KLaO2 in R-3m (+3.6% biaxial strain parallel to (10-10), zero out-of-plane strain) was studied in GGA-PBEsol, where its computed lowest direct band-gap energy E_dir equals 3.723 eV.

Within GGA-PBEsol, Na6ZnSn2 in C2/m is found to have a mean density of states in a window of roughly ±0.2 eV centred on E_F of 0.110 states/eV per atom.

Within GGA-PBE, a nanosheet of ReMoO6 is found to have a DOS(E_F) of 0.205 states/eV per atom.

Within r²SCAN+rVV10, W2SSeTe2 in P3m1 (0.5 GPa) is found to have a volumetric change of -1.162 %.

HfTiO4 in C2/m (+0.8% biaxial strain in the (001) plane) was studied in GGA-PBEsol, where its ΔE vs. the undeformed cell equals 1.329 meV atom⁻¹ and its average of the two in-plane principal stresses (tension taken as positive) equals 2.338 GPa.

Within GGA-PBEsol, TaW2 in Fmmm ([001] axis strained by +2.4%, remaining dimensions unchanged) is found to have a mean density of states in a window of roughly ±0.2 eV centred on E_F of 0.453 states/eV per atom, a Fermi-surface average of v_F of 7.608 10⁵ m/s, a ΔE vs. the undeformed cell of 12.12 meV atom⁻¹ and a uniaxial normal stress (compression negative) of 9.783 GPa.

Within SevenNet-0 (machine-learned potential), Pb2SnSe3 in P-3m1 (on the lattice of Pb2SnS3) is found to have a bulk modulus K of 71 GPa.

WCrO6 in Pm was studied in PET-OMAD-S+D3(BJ) (machine-learned potential) (remark: without LO-TO splitting), where its highest-frequency Γ mode without LO–TO splitting equals 1050 cm-1.

Within mBJ, 18R-zinc sulfide is found to have a directionally averaged hole effective mass (harmonic mean) of 0.585 m_e. As measured, ZnS (phase not stated) has a hole mass of 0.58 m_e.

Zn6S5Te in P3m1 was studied in SevenNet-l3i5 (machine-learned potential), where its wavenumber of the lowest-lying optical phonon at the Brillouin zone centre (negative if imaginary) equals 26.06 cm-1.

hcp In in P63/mmc was studied in MACE-MPA-0 (machine-learned potential), where its wavenumber of the lowest-lying optical phonon at the Brillouin zone centre (negative if imaginary) equals 18.72 cm-1.

Pb2HgCl6 in I4/mmm was studied in r2SCAN meta-GGA, where its electron effective mass equals 0.43 m_e.